{"formula": "amorphous Al2O3 bearing 7.2 OH groups per square nanometer", "case": "surface Al atom (bonded to 5 O, and to N of the adsorbate; 1.9 Å below the adsorbate-free surface's top heavy atom) beside intact adsorbed HNEtMe, adsorption density 0.90 nm⁻²", "xc": "HSE06 ΔSCF on r²SCAN+rVV10 geometries", "remark": "one small patch, and a learned potential made the glass; the surface is metastable, as it has a lower form; its calibration, in a metal, may not carry over", "Al 2p3/2 binding energy (referenced to the vacuum level of the adsorbate-free surface, calibrated to one measured line) [eV]": 79.63}